1. Ti6RuCu5 (space group Cm), neutral Ru-on-Cu antisite (site 3 of 3), 36-atom cell, from the pure elements: MACE-MPA-0 (machine-learned potential) energy of formation -0.46 eV
2. PdRhTi$_{4}$ (space group P4/mmm, no. 123), (110) slab, 8.6 Å thin film: PBEsol work function Φ 4.18 eV
3. Ga$_{7}$Te$_{10}$ (space group R32, no. 155), Pt substitutional on Te (site 3 of 5), 1 of 20 replaced: r2SCAN+SOC (remark: doubtful: it includes the strain energy of another functional's geometry) substitution energy E$_{sub}$ 1.12 eV
4. O$_{6}$V$_{2}$W (space group P4$_{2}$/mnm, no. 136), As substitutional on vanadium, 1 of 8 replaced: PBEsol (remark: doubtful: the cell isn't fully relaxed) DOS near E$_{F}$ (about ±0.4 eV) 0.483 states/eV per atom, degree of spin polarisation around E$_{F}$ 56.72 %, total spin moment m$_{s}$ of the cell 13.62 μ_B, largest atomic spin magnetic moment 1.446 μ_B
5. Sc2Pd2Ag (space group P4/mbm), Fe substituting for Pd, 1 in 12: HSE06 (remark: doubtful) substitution energy E$_{sub}$ 3.54 eV
6. CrMnNb$_{2}$ (space group Fm$\bar{3}$m, no. 225), (110) slab, 10.8 Å thin film: PBEsol+SOC (remark: doubtful: it includes the strain energy of another functional's geometry) surface formation energy 2.95 J m⁻²
7. Cs$_{2}$KLi$_{3}$O$_{12}$Se$_{3}$ (space group Imm2, no. 44): SevenNet-0 (machine-learned potential) formation energy -1.44 eV atom⁻¹
8. AlCoRuTa (space group F$\bar{4}$3m, no. 216), Si substitutional on Al, 1 of 8 replaced: r2SCAN unit cell dimension a 6.054 angstrom, ⟨d$_{NN}$⟩ (dopant site, 8-fold coordination) 2.595 angstrom, relative change in mean atomic volume -0.317 %
9. AgCu$_{2}$Ni$_{3}$Sn$_{2}$ (space group Pm, no. 6): WC DOS near E$_{F}$ (about ±0.4 eV) 0.529 states/eV per atom
10. B$_{3}$InN$_{4}$ (space group P3m1, no. 156), neutral N vacancy defect (site 1 of 4), 32-atom supercell, elemental reference states: PET-OMAD-S+D3(BJ) (machine-learned potential) energy of formation -2.84 eV
11. Ac$_{2}$AsCd$_{2}$O$_{2}$P (space group Imma, no. 74): PBEsol volume per atom 20.9 Å^3/atom
12. VRh2 (space group Fmmm): PBEsol (remark: doubtful: it relaxed to a cell whose proportions differ from the given one's by over 8%) computed band gap E$_{g}$ 0.00 eV
13. copper germanium selenide (space group Cmc2$_{1}$, no. 36), (110) slab, 11.7 Å thin film: PBEsol surface formation energy 0.34 J m⁻²
14. Ir$_{10}$La$_{6}$Pd$_{2}$Sb$_{9}$Sc$_{3}$ (space group C2, no. 5), pair in the middle configuration: r2SCAN+SOC DOS near E$_{F}$ (about ±0.4 eV) 0.613 states/eV per atom
15. Hf$_{2}$SSe$_{5}$Ta (space group Cm, no. 8), two-dimensional (2D) nanosheet, 2L: HSE06+D3(BJ) computed band gap E$_{g}$ 0.00 eV
16. AlNbTiW (space group F$\bar{4}$3m, no. 216), (110) slab, 11.2 Å thin film: vdW-DF3-opt2 (remark: doubtful: it includes the strain energy of another functional's geometry) surface formation energy 2.39 J m⁻²
17. Mg3ZnO4 (space group P-43m), N substituting for O, 1 in 16: r2SCAN+D3(BJ) (remark: doubtful: it includes the strain energy of another functional's geometry) substitution energy E$_{sub}$ 5.99 eV
18. CsKSnZn (space group Amm2, no. 38), neutral Cs vacancy defect, 32-atom supercell, elemental reference states: PBEsol energy of formation 1.18 eV
19. Sc6As3PS2 (space group C2/m), neutral S-on-As antisite (site 1 of 2), 36-atom cell, from the pure elements: SG4 (remark: doubtful: it includes the strain energy of another functional's geometry) energy of formation -1.04 eV
20. CuHf$_{4}$Zn (space group P4/mmm, no. 123): r2SCAN formation energy -0.18 eV atom⁻¹
21. Ir$_{2}$Mg$_{2}$Sr (space group I4/mmm, no. 139): HSE06 (remark: doubtful: it includes the strain energy of another functional's geometry) formation energy -0.26 eV atom⁻¹
22. SeTe$_{3}$Zn$_{4}$ (space group P$\bar{4}$3m, no. 215), As substitutional on Se, 1 of 4 replaced: HSE06 computed maximum gap around the Fermi energy 1.897 eV, computed ε(lowest unoccupied) − ε(highest occupied) 0.000 eV
23. ordered HgS₀.₂₅Se₀.₂₅Te₀.₅ (space group P4̄m2): r2SCAN volume per atom 31.6 Å^3/atom
24. In$_{2}$Rh (space group Fm$\bar{3}$m, no. 225), (111) slab, 10.9 Å thin film: HISS (remark: doubtful: it includes the strain energy of another functional's geometry) surface formation energy 0.96 J m⁻²
25. Cd$_{5}$MgSeTe$_{5}$ (space group Pm, no. 6), S substitutional on Te (site 1 of 5), 1 of 10 replaced: optB88-vdW (remark: doubtful: the cell isn't fully relaxed) substitution energy E$_{sub}$ -0.59 eV
26. Na2ScAgF6 (space group R3), O substituting for F (4-fold site), 1 in 24: r2SCAN substitution energy E$_{sub}$ 3.51 eV
27. Co$_{4}$IrRh$_{2}$ (space group C2/m, no. 12), (100) slab, 8.5 Å thin film: PBEsol average nearest-neighbor distance 2.465 angstrom, extent of the slab's atomic coordinates along the surface normal 7.650 angstrom, shortest nearest-neighbor distance 2.382 angstrom
28. AsK$_{2}$Pb$_{2}$Sb (space group P3m1, no. 156): HSE06 computed smallest valence-to-conduction band gap at the same k-point 0.800 eV
29. Hf2Pt2InSb (space group I-42d), (110) surface, 6.7 Å film: HSE06 computed band gap E$_{g}$ 0.00 eV
30. Ag$_{3}$Mn$_{3}$Se$_{8}$V (space group R$\bar{3}$m, no. 166): PBEsol DOS near E$_{F}$ (about ±0.4 eV) 0.484 states/eV per atom, degree of spin polarisation around E$_{F}$ 45.39 %, largest atomic spin magnetic moment 3.645 μ_B
31. Se$_{4}$TiZr (space group P2/m, no. 10): LDA DOS near E$_{F}$ (about ±0.4 eV) 0.291 states/eV per atom
32. O$_{6}$TaTi$_{2}$ (space group P$\bar{3}$1m, no. 162), (11$\bar{2}$0) slab, 7.4 Å thin film: PBEsol DOS near E$_{F}$ (about ±0.2 eV) 0.388 states/eV per atom, degree of spin polarisation around E$_{F}$ 65.64 %, largest atomic spin magnetic moment 0.587 μ_B